Computed values

gallium zinc oxide (amorphous, 1 Ga per 1 Zn), O atom (neighbours Zn at 1.91 Å (which has 4 O), Zn at 1.95 Å (3 O), Zn at 2.04 Å (4 O), Zn at 2.07 Å (4 O); 2.75 Å from the defect) at an O vacancy with one H 2.2 Å away (charge -1; as H on metal; the missing O was bonded to 2 Ga and 2 Zn; the metals nearest to the vacant site are Ga at 1.4 Å, Ga at 1.6 Å, Zn at 2.1 Å, Zn at 2.6 Å and Zn at 2.7 Å); HSE06 on r2SCAN geometries (remark: such values missed their lab check; a learned potential made the glass; metals trap two of the electrons); quadrupole coupling C_Q of ¹⁷O: 2.39 MHz; field-gradient asymmetry η: 0.74
monoclinic zirconia (P21/c), Ca-vacancy pair (Ca_Zr–Vac_O), charge -2, on the O site with 3 Zr at 2.05 to 2.16 Å, atom: Ca with 6 O at 2.20 to 2.41 Å, part of the defect; HSE06 ΔSCF on r2SCAN geometries (remark: such values missed their lab check, which had only other elements); core-level Ca 2p binding-energy shift (relative to Ca on Zr's site at charge -2): -0.27 eV